Simulation summary

## Al2Ti4CN (P-3m1), +0.75% biaxial strain parallel to (0001)
SCAN results
density of states within about 0.2 eV of the Fermi level: 0.430 states/eV per atom

## TlInPt (F-43m)
GGA-PBE results
density of states within about 0.2 eV of the Fermi level: 0.430 states/eV per atom
mean Fermi velocity: 9.138 10⁵ m/s